reactant complex (RC) for HfI4 + Si(NH2)4 → Hf(NH2)I3 + SiI(NH2)3 in the gas phase, singlet; second reactant: a molecular model of an amino group; surface modeled: silicon nitride by PW6B95-D3(BJ)//ωB97X-D3(BJ) (remark: not checked against measurements) => enthalpy relative to the separated reactants at 298 K -166.1 kJ/mol
reactant complex of the gas-phase reaction HfCpCl3 + Si(OH)(OSiH3)3 → Hf(OSi(OSiH3)3)Cl3 + CpH, singlet; second reactant: a molecular model of a lone silanol; surface modeled: silica by r²SCAN-D4//ωB97X-D3(BJ) (remark: not checked against measurements) => enthalpy relative to the separated reactants at 298 K -53.8 kJ/mol
entrance-channel complex of the gas-phase Al(CH3)3 + SiH3NHSiH3 → Al(N(SiH3)2)(CH3)2 + CH4 reaction, singlet; second reactant: a molecular model of an imide bridge; surface modeled: silicon nitride by r²SCAN-D4//ωB97X-D3(BJ) (remark: not checked against measurements) => enthalpy relative to the separated reactants at 298 K -69.9 kJ/mol
gas-phase Si(OCH3)4 + Al(CH3)3 ligand-exchange product complex before dissociation into Si(CH3)(OCH3)3 and Al(CH3O)(CH3)2, singlet state by PBE0-D3(BJ)//ωB97X-D3(BJ) (remark: not checked against measurements) => enthalpy relative to the separated reactants at 298 K -118.1 kJ/mol
reactant-side complex (gas-phase protolysis, MoOCl4 + CH3OH → MoO(CH3O)Cl3 + HCl), singlet state by PW6B95-D3(BJ)//ωB97X-D3(BJ) (remark: not checked against measurements) => enthalpy relative to the separated reactants at 298 K -63.0 kJ/mol
reactant complex of the gas-phase ligand exchange Cu(iPr-amd) + SiH3N(CH3)2 → Cu(N(CH3)2) + SiH3N(C(CH3)(NCH(CH3)2))(CH(CH3)2), singlet; iPr-amd: N,N'-diisopropylacetamidinate by PBE0-D3(BJ)//ωB97X-D3(BJ) (remark: not checked against measurements) => enthalpy relative to the separated reactants at 298 K -119.1 kJ/mol
reactant complex (RC) for Si(CH3)3(OCH3) + C6H5OH → Si(CH3)3(OC6H5) + CH3OH in the gas phase, singlet; second reactant: a molecular model of a phenolic hydroxyl; surface modeled: an oxidised carbon mask, or a resist by PW6B95-D3(BJ)//ωB97X-D3(BJ) (remark: not checked against measurements) => enthalpy relative to the separated reactants at 298 K -31.9 kJ/mol
reactant-side complex (gas-phase protolysis, ZnCl2 + H2O2 → Zn(OOH)Cl + HCl), singlet state by PW6B95-D3(BJ)//ωB97X-D3(BJ) (remark: not checked against measurements) => enthalpy relative to the separated reactants at 298 K -52.6 kJ/mol
an intermediate of the gas-phase insertion AlF3 + SiH2 → Al(SiH2F)F2, singlet, with both the old and the new bonds by PBE0-D3(BJ)//ωB97X-D3(BJ) (remark: not checked against measurements) => enthalpy relative to the separated reactants at 298 K -148.8 kJ/mol
precursor complex in the gas-phase ligand metathesis of TaCl5 with SiH3N(CH3)2 yielding Ta(N(CH3)2)Cl4 and SiH3Cl, singlet state by ωB97M-V//ωB97X-D3(BJ) (remark: not checked against measurements) => enthalpy relative to the separated reactants at 298 K -88.2 kJ/mol
precursor complex in the gas-phase ligand metathesis of Al(CH3)2Cl with SiH3N(CH3)2 yielding Al(N(CH3)2)(CH3)2 and SiH3Cl, singlet state by r²SCAN-D4//ωB97X-D3(BJ) (remark: not checked against measurements) => enthalpy relative to the separated reactants at 298 K -109.4 kJ/mol
the product complex of the gas-phase ligand exchange Pt(acac)2 + AlH(CH3)2 → PtH(acac) + Al(acac)(CH3)2, singlet; acac: acetylacetonate by PW6B95-D3(BJ)//ωB97X-D3(BJ) (remark: not checked against measurements; a run didn't converge) => enthalpy relative to the separated reactants at 298 K -271.3 kJ/mol